[TASK] C_i near SiO₂ on polar-face 4H-SiC (model 3), 0.6 Å into the amorphous SiO2 from interface 2, the C face, (000-1), of 4H-SiC against SiO2, bonded to 1 C + 1 O at charge +2, bonded to 1 C + 1 H + 2 Si at charge -2 (remark: one site in one model; includes a wider rearrangement of the stack; the defect moves or rebonds away from this site; the same calculation in HSE06 missed its lab check): ε(0/-1) − E_VBM, 4H-SiC = 1.99 eV
[HSE06 on r2SCAN geometries] a-InGaZnO₄ (low density, 4.75 g/cc), Zn atom (bonded to 3 O; to 5 O without the defect; 2.56 Å from the defect) at an O vacancy holding two H (charge 0; as two H on metals; the missing O was bonded to 2 In, 1 Ga and 1 Zn; nearest metals In at 2.0 Å, Ga at 2.3 Å, Zn at 2.6 Å, In at 2.6 Å and Zn at 3.5 Å) (remark: such values missed their lab check; a learned potential made the glass; includes a lasting rearrangement of the glass): C_Q(⁶⁷Zn) = -46.7 MHz
[HSE06] 4H-carborundum, complex of a H interstitial defect and vanadium replacing Si, in its lowest form at each charge (remark: not checked against measurements): change in defect formation energy at -1.5% volumetric strain under hydrostatic deformation, charge state 0 = 171 meV, change in defect formation energy at +1.5% volumetric strain under hydrostatic deformation, charge state 0 = -171 meV, change in defect formation energy at -2% biaxial strain in the (001) plane for charge state 0 = 497 meV, change in defect formation energy at +2% biaxial strain in the (001) plane for charge state 0 = -503 meV, change in defect formation energy at -1% strain under uniaxial stress along [100] for charge state 0, most favorable orientation = 93 meV, change in defect formation energy at +1% strain under uniaxial stress along [100] for charge state 0, most favorable orientation = -110 meV
[r2SCAN+rVV10//rev-vdW-DF2] SiH₂Cl₂* → SiH₂Cl* + Cl* on I-precovered, Si-terminated Mo₃Si(110) (5.9 I/nm²), 1.35 nm² cell (remark: not checked against measurements; an adsorbed state may be short-lived): ΔrE for separately adsorbed species = 1.42 eV